H-terminated Si(001)-(2×1) with a single Ga atom as the dimer partner of the first atom, reaction H* + H* → H2(g) (recombinative desorption) at neighbouring atoms of two dimers in one row (Si-H and Si-H), no H on Ga, 2.36 nm² surface cell; r²SCAN+rVV10 (remark: not checked against measurements); reaction energy with products at infinite separation 2.27 eV; energy change of reaction up to the adsorbed products 2.23 eV; product desorption energy 0.04 eV
SiO2 glass, reaction Si-O + H2S → Si-SH + H-O of one molecule with one Si-O bond, one typical bond, r = 1.62 Å, θ(Si–O–Si) = 128°, nearest neighbors of attacked Si: 4 O, of leaving O: 2 Si; r²SCAN+rVV10 (remark: this method missed its lab check on reaction energies; a learned potential made the glass); reaction free energy (25 °C, 1 bar of each gas) 1.98 eV; reaction free energy (400 °C, 1 bar of each gas) 2.61 eV; reaction free energy (900 °C, 1 bar of each gas) 3.40 eV
gaseous SnF4(CO)⁺, doublet, in loosely held pieces, cation of: carbonyltetrafluorotin; ωB97X-D3(BJ) (remark: DFT may falsely share the charge between the ion's pieces); zero-point energy EZP 0.400 eV; highest harmonic frequency ω_max 2187 1/cm
a-HfO2 slab with 6.7 surface OH per nm², reaction Hf(NMe2)4 → HfC8H24N4(H)* (in which the surface's O-H bond parts, with what it took from the surface in brackets; Hf(NMe2)4 = tetrakis(dimethylamido)hafnium) at a full inhibitor layer of trichloro(propyl)silane (bound by Si(nPr)Cl3 + H* → SiC3H7Cl2* + HCl; 2.5 per nm²), less one molecule per cell,, 1.19 nm² supercell, gas pressure 10 Pa; transition-state theory on r²SCAN+rVV10 (remark: not checked against measurements; one patch of a glass that a learned potential made; with estimated vibrations); log10 A (s⁻¹), reaction from the adsorbed state, 250 °C 11.7; decadic logarithm of the rate coefficient in s⁻¹ for reaction out of the adsorbed state at 250 °C 11.2
polar Pca2₁ phase of ZrO2 with 3.12 cat.% La and 3.12 cat.% Ta, stress-free, Zr30LaTaO64 SQS supercell, one configuration; r²SCAN+rVV10; ECN of La 6.8; average bond distance of La to its bonded neighbors 2.369 Å; ECN of Zr 6.7; average bond distance of Zr to its bonded neighbors 2.147 Å; ECN of Ta 6.5; average bond distance of Ta to its bonded neighbors 2.046 Å
In2O3 in the amorphous phase, In atom (with a share of the trapped electrons; neighbours O at 2.06, 2.07, 2.19 and 2.23 Å; nearest metal In at 2.99 Å; 3.21 Å from the defect) at interstitial H (charge -1; as a hydroxyl; nearest metals In at 2.6 Å, In at 2.7 Å, In at 2.7 Å, In at 3.2 Å and In at 3.2 Å); DFT (r2SCAN) (remark: such values missed their lab check, which had only other elements; a learned potential made the glass; it may ionize in a larger cell; metals trap two of the electrons, and in HSE06 such forms are almost never as stable as charge +1; includes a lasting rearrangement of the glass); C_Q (e²qQ/h) of ¹¹⁵In -221 MHz; electric field gradient asymmetry parameter 0.46
gas-phase dissociative electron attachment e⁻ + ZrCl2(OiPr) → ZrCl2 + OiPr⁻; r²SCAN-D4//ωB97X-D3(BJ) (remark: not checked against measurements); thermochemical threshold Eth(0 K) 3.52 eV
SiF2I2* dissociation to SiFI2* + F* over the hexagonal MoSi2(10-11) surface with Si termination; harmonic transition-state theory on rev-vdW-DF2 (remark: this method missed its lab check on barriers; an adsorbate has partly split); lg(k_rev/s⁻¹) at 300 °C, site-normalised, unit coverages -0.8
regular near-interface Si–Si bond in SiO2/Si0.75Ge0.25(001) (Si0.75Ge0.25 pseudomorphic to Si), 1.6 Å into the Si0.75Ge0.25 from interface 1, total charge 0, reaction: Si-Si + HCl → Si-Cl + H-Si; RPBE + transition-state theory with a kT/h prefactor (remark: one path at one site in one model; more than one step, with one saddle converged; not checked against measurements); log10 of the ZPE-corrected forward rate constant in s⁻¹ at 125 °C -3.3; log10 of the ZPE-corrected forward rate constant in s⁻¹ at 400 °C 3.6; decadic logarithm of the ZPVE-corrected rate constant of the reverse reaction in s⁻¹ at 125 °C 4.2; decadic logarithm of the ZPVE-corrected rate constant of the reverse reaction in s⁻¹ at 400 °C 8.0
diamond cubic Si, complex of an interstitial chromium atom and a substitutional boron impurity, charge 0, spin 5/2, about C3v symmetry, nucleus: Si with 1 B at 2.07 Å and 3 Si at 2.39 Å, 4.31 Å from the atom with the most spin; DD-PBE0 on HSE06 geometries (remark: the isotropic part lacks core polarization); Fermi-contact hyperfine coupling a for silicon-29 -5.51 MHz; ²⁹Si anisotropic HFCC A_aniso (A∥ = A_iso + 2A_aniso) -0.19 MHz
amorphous In-Ga-Zn oxide (In:Ga:Zn = 5:1:3), O atom (bonded to 1 In, 1 Ga and 2 Zn; 3.98 Å from the defect) at interstitial H (charge -1; as a hydroxyl; nearest metals Zn at 2.4 Å, Ga at 2.5 Å, In at 2.6 Å, In at 2.7 Å and In at 2.8 Å); LAK on r²SCAN geometries (remark: such values missed their lab check; a learned potential made the glass; metals trap two of the electrons, and in HSE06 such forms are almost never as stable as charge +1); nuclear quadrupole coupling constant C_Q of ¹⁷O 3.05 MHz
adjacent V_Mo + H_ads pair (substitutional vanadium plus adatom) in freestanding 1L-MoSe2 (2H); r²SCAN+rVV10+SOC (remark: the same atoms are lower as another defect; such values missed their lab check); (0/-1) defect level above the top of the valence band 1.54 eV; (0/-1) defect level below the bottom of the conduction band -0.08 eV; ε(0/-1) vs. vacuum -3.94 eV
F-transfer step from adsorbed MoF2 to the Mo(110) surface, MoF2* → MoF* + F*; r²SCAN+rVV10//rev-vdW-DF2 (remark: the same calculation in rev-vdW-DF2 missed its lab check); forward activation barrier from the adsorbed reactant 0.94 eV
a-InGaZnO4 (cooling rate 270 K/ps), O vacancy holding one H (charge 0; as H on metal; the missing O was bonded to 1 In, 1 Ga and 1 Zn; nearest metals Zn at 1.7 Å, In at 2.1 Å, Ga at 2.5 Å, Zn at 3.2 Å and Zn at 3.5 Å); hybrid DFT (HSE06) (remark: not checked against measurements; a learned potential made the glass); excess energy over the mean of the next higher and next lower charge states (positive means never the ground state) 0.95 eV
O vacancy near the interface of amorphous HfO2 on monolayer MoS2, HfO2 (amorphous), 6.1 Å in from interface 1, site with hafnium coordination 3, μe at the valence band top of MoS2 (monolayer), energy referred to O2 molecules; HISS (remark: one site in one model; includes a wider rearrangement of the stack; not converged with the cell's size; a lower structure may be missing; not checked against measurements); defect formation energy in charge state +2 -0.04 eV
HF adsorbed on GaN(0001), with OH on three in four of the top Ga atoms and H2O on the rest, coverage 0.95 per nm², intact; ωB97M-V//r²SCAN+rVV10 (remark: not checked against measurements; the slab has an unscreened polarization field; the surface is metastable, as it has a lower form); energy of adsorption, negative when adsorption is favorable -0.80 eV
O-transfer step from adsorbed CFO to the W(110) surface, CFO* → CF* + O*; RPBE//rev-vdW-DF2; forward activation barrier from the adsorbed reactant 0.26 eV
reaction C2H4* → 2 CH2* on N-terminated ε-TaN(10-11); RPBE//rev-vdW-DF2; forward activation barrier from the adsorbed reactant 1.67 eV; ETS relative to the gas-phase reactant 0.37 eV
gaseous CuI2; ωB97M-V//PBE0-D3(BJ) (remark: spin-orbit coupling is treated only roughly); ground-spin-state multiplicity 2
reaction Ir(CH3CH(CH2)CH3)(CO)3* → Ir(CH3C(CH2)CH3)(CO)3* + H* on Al/Ir-terminated IrAl(110); RPBE//rev-vdW-DF2 (remark: this method puts whole depositions too far uphill); reaction energy E_rxn, non-interacting separate adsorbates -0.01 eV
dissociation of TaClBr into TaCl and Br in the gas phase; B2GP-PLYP-D3(BJ)//ωB97X-D3(BJ) (remark: not checked against measurements; includes a large, rough spin-orbit shift; a ground state's spin is unsure; spin-contaminated); energy required to break the bond at T = 0 K 4.52 eV
clean α-Al2O3(0001) surface, surface O atom (bonded to 2 Al, and to Si of the adsorbate; 0.2 Å above the adsorbate-free surface's top heavy atom) beside reacted SiH4 (split into SiH3 (on Al and O) and H (on Al)), surface concentration Γ = 0.73 nm⁻²; HSE06 ΔSCF on r²SCAN+rVV10 geometries (remark: its lab check passed, but had no case like this; other products may be lower); O 1s binding energy (referenced to the vacuum level of the adsorbate-free surface, calibrated to one measured line) 537.15 eV; O 1s core-level shift with respect to the substrate line 1.91 eV
adsorbed AlH(CH3)Br on Al-terminated Al3Ti(110); rev-vdW-DF2; minimum Al(ads)-Al(surf) bond distance 2.70 Å; minimum adsorbate–surface Al–Ti distance 2.79 Å; minimum adsorbate–surface Br–Al distance 2.54 Å; minimum adsorbate–surface H–Al distance 1.74 Å; d_Al–Br of the adsorbed species 2.58 Å; d_Al–C of the adsorbed species 1.98 Å
zinc-blende GaP (space group F-43m), interstitial Zn, charge +2, no free-carrier scattering, 1e20 defects/cm³; PBEsol (partly with r²SCAN force constants) + T-matrix and Boltzmann transport (remark: the same calculation in r2SCAN missed its lab check on dopants that give free carriers; the defect's scattering is probably a little low); loss of lattice thermal conductivity (LTC) at 300 K 61 %; additional thermal resistivity at 300 K 16 m K/kW